First-principles data

r2SCAN+rVV10 predicts that a surface Cu atom (bonded to 9 Cu, and to Ru of the adsorbate; level with the adsorbate-free surface's top heavy atom; one of 2 alike) beside intact adsorbed tricarbonyl(1,3-cyclohexadiene)ruthenium on bare Cu(111) (coverage 1.14 per nm²) (remark: partly dissociated, with a bond stretched by over 18%; at best metastable, as a reacted form is lower) has a shortest Cu-Cu bond distance of 2.45 angstrom, a longest Cu-Cu bond distance of 2.68 angstrom and a distance from surface Cu to the bonded Ru atom of the adsorbate of 2.57 angstrom.